{"formula": "orthorhombic Nb₂Ir₃Co₃", "sg": "Amm2, no. 38", "xc": "r2SCAN", "magnetization M [μ_B/atom]": 0.39}